compound; symmetry; theory; result
LiPb2RhO6; P21/c; r2SCAN meta-GGA; "oxygen 2p occupation number per atom 4.9; O 2p-band center vs. VBM (occupied states) -3.56 eV"
Cr2Mn3O24P6Sb; P1; r²SCAN+U; "antimony 5p occupation number per atom 1.1; Sb 5p-band center vs. VBM (occupied states) -8.67 eV; phosphorus 3p occupation number per atom 1.0; P 3p-band center vs. VBM (occupied states) -6.71 eV; oxygen 2p occupation number per atom 5.0; O 2p-band center vs. VBM (occupied states) -4.62 eV"